Crystal & Case & Method & Result \\
\hline
gaseous Nb(OH) & name: hydroxoniobium & ωB97X-D3(BJ) & Hirshfeld charge on Nb 0.24 e; total Hirshfeld charge on the hydroxido ligand -0.24 e; unpaired spin population on niobium from Hirshfeld analysis 3.93; Hirshfeld ρ$_s$(OH ligand) 0.07 \\
gaseous Nb(NtBu)(NEt2)2⁻ & singlet, anion of: (tert-butylimido)bis(diethylamido)niobium & ωB97X-D3(BJ) & Hirshfeld charge on Nb 0.31 e; Hirshfeld (stockholder) charge of the t-BuN moiety -0.55 e; Hirshfeld charge on each diethylamido ligand -0.37 e \\